crystal  space group  system  method  remark  result
HfO$_{2}$  -  Hf primary knock-on atom (PKA), baddeleyite-type P2_1/c (a < b < c, β = 99°), 7-fold coordinated by O, 192 atoms, T = 0 K, PKA direction ~3° from a bond line, directed away from the bonded atom, 16° from the direction toward a bonded neighbour, 68° from c, passing 0.6 Å from the O atom 2.1 Å ahead, one run at E$_{PKA}$ = 61.6 eV  r²SCAN  not checked against measurements  stored energy of the relaxed damage 9.35 eV
wurtzite CdS  P6$_{3}$mc, no. 186  Pb$_{\mathrm{Cd}}$  r2SCAN+rVV10 with HSE06 band edges  a further charge may be stable  most positive thermodynamically stable charge state 2 e; lowest value of q among the stable charge states 0.00 e
Re on Mo's site beside O on Se's site in free-standing monolayer 2H-MoSe2  -  -  r2SCAN+rVV10  not checked against measurements  formation energy when neutral (from hcp Re, O2 gas, bcc Mo and solid Se) 0.41 eV
Zn_5/Gr  -  lowest total energy among the structures sampled, no cluster-surface reaction  r2SCAN+rVV10  this method missed its lab check; a larger cell may hold a lower, longer shape  average adatom–adatom binding energy per atom of the cluster, isolated-adatom reference (positive = attractive) 0.32 eV; ΔE for detaching one adatom to infinite separation on the surface 0.32 eV; energy per atom above the bulk-metal reference 1.22 eV; E$_{b}$/n relative to isolated gas-phase atoms (positive = bound) 0.47 eV; splitting energy into 3-atom + 2-atom adsorbed clusters 1.00 eV
wurtzite AlN  -  (V$_{\mathrm{Al}}$–Si$_{\mathrm{Al}}$) defect complex, total magnetic moment 2 μB for q = +2 and 3 μB for q = +1, metastable configuration at q = +2  DD-r2SCAN  may be a broken-symmetry spin state; the spin is unsure; the pair isn't bound at some charges; the carrier changes its orbital on the way; such barriers missed their lab check, and real ones can be far lower  classical thermal barrier for hole capture from the 1D configuration-coordinate model, starting charge state +1 0.00 eV; Marcus barrier for hole capture in charge state +1 0.00 eV
substitutional carbon (C_O) near the interface in an amorphous HfO$_{2}$-on-In$_{3}$GaZn$_{2}$O$_{8}$ stack, both layers amorphous  -  0.5 Å into the a-In$_{3}$GaZn$_{2}$O$_{8}$ from interface 1  TASK  one site in one model; the glass itself may hold the carrier; includes a wider rearrangement of the stack; the same calculation in HSE06 missed its lab check  ε(+2/-2) − E$_{VBM}$, a-In$_{3}$GaZn$_{2}$O$_{8}$ 2.04 eV
gas-phase reaction Ru(cyclo[CHCHCHCHN])(EtCp) + Si(OH)3(Si(OH)3) → Ru(cyclo[CHCHCHCHN])(Si(OH)3) + Si(OH)3(cyclo[C(CH2CH3)CHCHCHCH])  -  second reactant: a molecular model of an oxygen vacancy, which is an Si-Si bond; surface modeled: silica  PBE0-D3(BJ)//ωB97X-D3(BJ)  not checked against measurements; the new group bends back onto the metal, which a surface may not allow  reaction enthalpy ΔH$_{r}$ (298 K) 290.3 kJ/mol
alpha-CaF$_{2}$  -  Pb$_{\mathrm{Ca}}$  r²SCAN  -  Bader charge on Pb for defect charge state q = +2 2.52 e; Bader charge on Pb for defect charge state q = +1 2.03 e; Bader charge on Pb for defect charge state q = 0 1.61 e; Bader charge on Pb for defect charge state q = -2 0.28 e; Bader charge on Pb for defect charge state q = -3 -0.46 e
amorphous InGaZnO_x (In/Ga/Zn molar ratio 2/3/1)  -  O atom (bonded to 1 In and 2 Ga; 3.42 Å from the defect) at an O vacancy (charge +2; the missing O was bonded to 1 In and 2 Ga; nearest metals In at 2.0 Å, Ga at 2.3 Å, Ga at 2.5 Å, Ga at 3.5 Å and Ga at 3.7 Å)  HSE06 on r2SCAN geometries  such values missed their lab check; a learned potential made the glass; includes a lasting rearrangement of the glass  ¹⁷O quadrupolar coupling constant C_Q 5.97 MHz
a-In-Ga-O (cation ratio In:Ga = 1:1)  -  Ga atom (neighbours O at 1.82, 1.85 and 1.91 Å; H at 1.60 Å; nearest metal In at 2.94 Å; 1.6 Å from the defect) at an O vacancy holding one H (charge 0; as H on metal; the missing O was bonded to 1 In and 2 Ga; nearest metals Ga at 2.0 Å, Ga at 2.3 Å, In at 2.4 Å, In at 2.7 Å and In at 3.5 Å)  LAK on r2SCAN geometries  a learned potential made the glass; this form is never the stable one in HSE06  spin-up minus spin-down s-electron count in the atomic PAW sphere 0.008 electrons; spin-up minus spin-down p occupancy of the atom's PAW sphere 0.010 electrons; on-site d spin population (PAW sphere) 0.002 electrons
a Si vacancy near the interface of Si4O5N2 on Si(001)  -  0.6 Å into the Si from interface 2, at a site bonded to 2 O + 2 Si  r²SCAN  one site in one model; a metastable level in HSE06; a nearby site is lower; a lower state of another sort isn't counted; the defect moves or rebonds away from this site; includes a wider rearrangement of the stack; its rebonding leaves an atom further out short of a bond; the same calculation in HSE06 missed its lab check  -1/-2 trap level above the silicon valence band edge 0.76 eV
MgZn$_{7}$Se$_{8}$  F$\bar{4}$3m, no. 216  Er$_{\mathrm{Mg}}$, ordered alloy, chemical potentials referenced to the elemental phases  r2SCAN with HSE06 band edges  the guest's 4f shell is frozen; not checked against measurements  defect formation enthalpy with the Fermi energy at midgap -0.72 eV; most stable charge state with the Fermi level at midgap 1 e
In–N bond cleavage in In(OH)F(H$_{2}$O)-NHIn(OH)$_{2}$(H$_{2}$O) (a cluster model of InN) by HF in aqueous solution  -  plus 3 explicit H2O, etchant conc. 1 M, route beginning with attachment of the incoming group to the metal  r2SCAN-D4/SMD//B3LYP-D4  this method missed its lab check; includes the metal's uptake of water; the metal may hold too few waters; forms with a further bridge, which can be much lower, were left out  Gibbs free energy of the reactant complex relative to the separated reactants at 25 °C -73.7 kJ/mol; G(TS1) − G(separated reactants) for In–F formation at 25 °C -50.0 kJ/mol; Gibbs energy with respect to the infinitely separated reactants of the intermediate with the bond intact and a new group other than water coordinated to the metal at 25 °C -83.7 kJ/mol; relative free energy of the product complex (PC) at 25 °C, with the sum of the isolated reactants set to zero -92.4 kJ/mol
complex of Nb(C$_{2}$H$_{5}$)I$_{4}$ with Al(C$_{2}$H$_{5}$)$_{2}$I formed when NbI$_{5}$ and Al(C$_{2}$H$_{5}$)$_{3}$ exchange ligands in the gas phase  -  S = 0  ωB97X-D3(BJ)  -  r(Nb–I) of the scissile bond 2.93 angstrom; Mayer bond order for the niobium–iodine bond that undergoes cleavage in the reaction 0.71; r(Al–C) of the scissile bond 3.93 angstrom; Mayer bond order for the aluminum–carbon bond that undergoes cleavage in the reaction 0.00; Nb–C separation for the bond created by the reaction 2.18 angstrom; MBO of the Nb–C bond that forms in the reaction 1.04
thermally activated (plasma-free) ALD of Ti$_{5}$Si$_{3}$ on Ti$_{5}$Si$_{3}$(0001) exposing both Si and Ti, half-cycles in the order Ti(CH$_{3}$)Cl$_{3}$, Si$_{3}$H$_{8}$  -  doses: 10 Pa for 2 s then 100 Pa for 10 s, with 5 s purges  a mean-field microkinetic model on optB88-vdW//rev-vdW-DF2 (worse than guessing on published processes)  this model missed its lab check; growth from the precursor alone may be false; the model has no sink for the precursor's carbon, so any that stays limits growth; saturation is unsure, as dense layers rebuild the surface; no growth of Ti5Si3; that may be false, as this functional puts deposition too far uphill  net Si loading per cycle at T = 100 °C 0.00 atoms/nm²; net Ti loading per cycle at T = 100 °C 0.00 atoms/nm²
diamond cubic Si  Fd-3m  Ge on Si's site next to Zn on Si's site, net spin 1 μB at charge -1 and 0 μB at charge -2  DD-r2SCAN + one-dimensional multiphonon theory with HSE06 coupling  the carrier changes its orbital on the way; from an extrapolated curve; other routes probably dominate; such values missed their lab check badly, and real capture can be far faster  hole capture cross-section σ$_{p}$ at room temperature via direct multiphonon emission, defect charge q = -2 before capture 3.4e-19 cm²
MeCp adsorbed on Hf/N-terminated HfN(100)  -  -  optB88-vdW//rev-vdW-DF2  the same calculation in rev-vdW-DF2 missed its lab check  ΔE$_{f}$ [CH$_{4}$(g)/H$_{2}$(g) reference] 4.37 eV
hydroxylated α-cristobalite SiO$_{2}$(101) (single silanols, 4.9 OH/nm²)  -  reaction Y-O-H* + GaMe3 → Y-O-GaMe2* + CH4 (next cycle's ligand exchange; following O-H* + YCp3 → O-Y(C5H5)2* + CpH and then O-Y(C5H5)2* + H2O → O-Y(C5H5)(OH)* + CpH and then O-Y(C5H5)(OH)* + H2O → O-Y(OH)2* + CpH; the grafted Y is bonded to three O and one OH of the surface), slab area 1.63 nm² per cell  transition-state theory on r2SCAN+rVV10  this method missed its lab check on barriers; a surface group had already gained or lost an atom, unlike in the equation; the starting fragment isn't quite the equation's  log10 of the barrier-crossing rate in s⁻¹ per vacant site from the gas phase at 300 °C and 1 Torr 1.2; log10 of the barrier-crossing rate in s⁻¹ per vacant site from the gas phase at 400 °C and 1 Torr 1.0; log_10 k(100 °C) for barrier crossing by the adsorbed reactant (k in s⁻¹) -4.0; log_10 k(200 °C) for barrier crossing by the adsorbed reactant (k in s⁻¹) -0.3; log_10 k(300 °C) for barrier crossing by the adsorbed reactant (k in s⁻¹) 2.1; log_10 k(400 °C) for barrier crossing by the adsorbed reactant (k in s⁻¹) 3.8
amorphous phase of GeS$_{2}$  -  reaction Ge-S + HBr → Ge-Br + H-S of one molecule with one Ge-S bond, site selected for a low-lying product state, Ge–S distance 2.14 Å, first shell of 3 S for the attacked Ge and 2 Ge for the leaving S, Ge–S–Ge = 104°  PBE0-D3(BJ) on r2SCAN+rVV10 geometries  the same calculation in r2SCAN+rVV10 missed its lab check on reaction energies; a learned potential made the glass; the molecule splits at another bond first; the attacked bond doesn't fully break  reaction energy ΔE referenced to the isolated molecule and the bare glass, negative if favorable -1.17 eV
gas-phase reaction Rh(OAc)3 + NH3 → Rh(NH2)(OAc)2 + AcOH  -  -  PBE0-D3(BJ)  not checked against measurements  ΔS(298 K, 1 bar) for the reaction 48 J/(mol K)
*Al(CH$_{3}$CH(CH$_{2}$)CH$_{3}$)(acac) → *Al(acac) + *CH$_{3}$CH(CH$_{2}$)CH$_{3}$ over RuAl(110) (Al/Ru termination, acac = acetylacetonate)  -  acac: acetylacetonate  rev-vdW-DF2  this method puts whole depositions too far uphill  reaction energy for separately adsorbed reactants and products 0.21 eV
HfZrO$_{4}$  Pc, no. 7  (W$_{\mathrm{Hf}}$–Al$_{\mathrm{Zr}}$) defect complex, polar orthorhombic phase, Hf and Zr in alternate (001) planes, charge -1, spin 1, about C1 symmetry, nucleus: W with 7 O at 2.02 to 2.27 Å, part of the defect and with the most spin  PBEsol on HSE06 geometries  transition-metal guests' couplings missed their lab check; the orbital term is left out, and may be large; the isotropic part lacks core polarization  axial hyperfine parameter b for ¹⁸³W (with A∥ = a + 2b) 8.47 MHz
HCOOH(a) → COOH(a) + H(a) on the Ru(0001) surface with a preadsorbed oxygen density of 9.8 atoms/nm²  -  cell cross-section 1.02 nm^2  RPBE//rev-vdW-DF2  the barrier may be too high, as the path starts above the reactants' lowest state  E$_{TS}$ − E$_{IS}$, with the adsorbed reactant as initial state 1.26 eV; E$_{a}$,rev (from separately adsorbed products) 0.93 eV; transition-state energy relative to that on the clean surface, both referenced to the gas phase 0.78 eV
wurtzite ZnO  -  (Sn$_{\mathrm{Zn}}$–Al$_{\mathrm{Zn}}$) defect complex, charge +1, Cs symmetry, local vibrational mode: the 2nd highest of 7  r²SCAN  its lab check passed, but had no case like this; the structure may be metastable in r2SCAN  wave number within the harmonic approximation 717 1/cm